When a fcc Au (100)/tetragonal AgInSe2 (110) Schottky contact is calculated with r2SCAN+rVV10 with HSE06 band edges (remark: this method failed a lab check: a barrier's change between two metals on one substrate), the n-SBH is 0.0728 eV and the p-SBH is 0.810 eV.
We ran r2SCAN with HSE06 band edges on Ti3Ta on amorphous HfO2 (remark: a learned potential made the glass; doubtful) and found that its p-SBH is 4.32 eV.
We ran r²SCAN on the MoTi (0 0 1) surface [Cmmm] and found that its surface formation energy is 2.56 J/m2.
We ran r2SCAN+rVV10 on Fm-3m NdTe(100) on R3m MoS2(0001) and found that its closest atomic contact across the interface is 2.82 Å and its dipole-induced potential shift at the interface is -1.86 eV.
When hexagonal ScB2 (10-11)/rhombohedral Ga2O3 (0001) is calculated with r2SCAN+rVV10 (remark: this method failed a lab check: work of separation), the ideal work of separation is 2.25 J/m2.
When P-3m1 SnS2(0001) on P21/c Ba2Bi2O5(100) is calculated with r2SCAN+rVV10, the ideal work of separation is 0.294 J/m2, the closest atomic contact across the interface is 3.04 Å and the dipole-induced potential shift at the interface is 0.653 eV.
When tetragonal YSi2 (103)/rhombohedral As (0001), coincidence cell 2 is calculated with r2SCAN+rVV10, the ideal work of separation is 0.554 J/m2, the closest atomic contact across the interface is 2.45 Å and the contact potential difference Φ(YSi2) − Φ(As) is -0.0322 eV.
When a HfSe2/GaS van der Waals heterostructure is calculated with HSE06 with r2SCAN's spin-orbit shift, the theoretical band gap Eg of GaS is 3.30 eV and the theoretical band gap Eg of HfSe2 is 1.13 eV.
When Pm-3m AuZn(110) on Fm-3m RbCl(100) is calculated with r2SCAN+rVV10 with HSE06 band edges (remark: this method failed a lab check: a barrier's change between two metals on one substrate), the n-SBH is 2.36 eV and the p-SBH is 3.93 eV.
When Be2Ge2SbP3 [C2] is calculated with an estimate of the branch point (r2SCAN), the charge neutrality level above the VBM is -0.13 eV.
We ran r2SCAN+rVV10 with HSE06 band edges on an α-Pt2Si (112)/rhombohedral MoS2 (0001) Schottky contact (remark: this method failed a lab check: a barrier's change between two metals on one substrate) and found that its n-SBH is 0.600 eV and its p-SBH is 0.811 eV.
When Co (0001) deposited on KCl (001) is calculated with r2SCAN+rVV10 (remark: this method failed a lab check: a work of adhesion's change between two substrates), the ideal work of separation is 0.410 J/m2, the work of adhesion Wad (at most 2γ_metal) is 0.407 J/m2 and the contact angle θ is 147 °.
We ran r2SCAN+rVV10 on the VSe2/1L-PdS2 contact and found that its ideal work of separation (unrelaxed) is 0.296 J/m2, its out-of-plane spacing between the 2D layer and the electrode is 3.14 Å, its work function Φ of the contact is 5.22 eV and its change in E_vac after adding the 2D layer is -0.0552 eV.
We ran r2SCAN+rVV10 on a SnS/WSTe van der Waals heterostructure and found that its interface binding energy is 19.1 meV/Å^2, its d_interlayer is 3.62 Å and its interface dipole (ID) is 0.111 eV.
When cubic BaZrO3 (100)/tetragonal Sr2TiO4 (001) is calculated with r2SCAN+rVV10, the ideal work of separation is 1.29 J/m2, the closest atomic contact across the interface is 2.23 Å and the dipole-induced potential shift at the interface is 1.84 eV.
We ran r2SCAN+rVV10 on MAX-phase Ti2AlN (0001)/trigonal CaMg2As2 (10-11), coincidence cell 2 and found that its closest atomic contact across the interface is 2.50 Å and its dipole-induced potential shift at the interface is 2.50 eV.
We ran r2SCAN+rVV10 on tetragonal Nb5Te4 (100)/monoclinic PbTi3O7 (100) (remark: this method failed a lab check: work of separation) and found that its ideal work of separation is 0.561 J/m2.
When cubic TiPtGe (110)/cubic BAs (110) is calculated with r2SCAN+rVV10, the ideal work of separation is 2.25 J/m2, the closest atomic contact across the interface is 2.19 Å and the dipole-induced potential shift at the interface is -0.845 eV.
When Ti3SiC2 [P63/mmc] is calculated with r²SCAN, the crystal density is 4.51 g/cc, the E_hull (compound itself excluded from the hull) is -9 meV/atom, the cohesive energy is 6.59 eV/atom and the N(EF) is 0.36 per eV per atom. Experimentally, it has a density of 4.52 g/cm³ (theoretical density from lattice parameters).
When cubic Ca (100)/rock-salt MgO (100) is calculated with r2SCAN+rVV10 (remark: this method failed a lab check: work of separation), the ideal work of separation is 0.335 J/m2.
We ran r2SCAN+rVV10 on MAX-phase Ti2AlN (0001)/cubic ZnSe (111)A and found that its closest atomic contact across the interface is 2.50 Å and its dipole-induced potential shift at the interface is 1.58 eV.
We ran r2SCAN+rVV10 with HSE06 band edges on Cmc21 Bi2GeO5(100) on Cm InGa3N4(010) [wurtzite (11-20)] and found that its valence band discontinuity ΔEv (positive if higher in Bi2GeO5) is -1.12 eV and its conduction band discontinuity ΔEc (positive if higher in Bi2GeO5) is 0.223 eV.
When layered antiperovskite Na4OI2 (001)/tetragonal SnO2 (110) is calculated with r2SCAN+rVV10, the ideal work of separation is 0.511 J/m2, the closest atomic contact across the interface is 2.33 Å and the dipole-induced potential shift at the interface is -1.62 eV.
When hexagonal InN (11-20) on a cubic BaSnO3 (100) substrate is calculated with r2SCAN+rVV10 with HSE06 band edges, the valence band discontinuity ΔEv (positive if higher in InN) is 2.07 eV and the conduction band discontinuity ΔEc (positive if higher in InN) is 0.167 eV.
We ran r2SCAN+rVV10 on hexagonal Pd2Si (10-10)/hexagonal GdInO3 (11-20), coincidence cell 2 (remark: this method failed a lab check: work of separation) and found that its ideal work of separation is 1.76 J/m2.
When P4/nmm SnO(001) on Fm-3m KBr(100) is calculated with r2SCAN+rVV10, the ideal work of separation is 0.192 J/m2, the closest atomic contact across the interface is 3.73 Å and the dipole-induced potential shift at the interface is 0.278 eV.
When hexagonal K3P (10-11)/tetragonal CuInSe2 (103) is calculated with r2SCAN+rVV10, the ideal work of separation is 1.13 J/m2, the closest atomic contact across the interface is 2.46 Å and the dipole-induced potential shift at the interface is -3.55 eV.
When Ni7Co4Fe [P-1] (partner: MgO(001), face: (0 0 1)) is calculated with r2SCAN+rVV10, the work of adhesion Wad on MgO(001) (r2SCAN+rVV10) is 1.02 J/m2 and the ratio of work of adhesion to work of cohesion for the interface with MgO(001) (DFT, r2SCAN+rVV10) is 0.20.
We ran r2SCAN+rVV10 on Pm-3m ScAl3(100) on C2/m Lu2Si2O7(110) (remark: this method failed a lab check: work of separation) and found that its ideal work of separation is 0.953 J/m2.
We ran r²SCAN on TaSn [P213] and found that its mean atomic volume is 19.9 Å³/atom.
When hexagonal NdGa2 (0001)/γ-Sr2GeSe4 (010), coincidence cell 2 is calculated with r2SCAN+rVV10, the closest atomic contact across the interface is 2.57 Å and the dipole-induced potential shift at the interface is 1.05 eV.
We ran r2SCAN+rVV10 with HSE06 band edges on a cubic SrTl (110)/rhombohedral NaErS2 (10-14) Schottky contact (remark: this method failed a lab check: a barrier's change between two metals on one substrate; 4f levels left out) and found that its n-SBH is 0.477 eV and its p-SBH is 2.66 eV.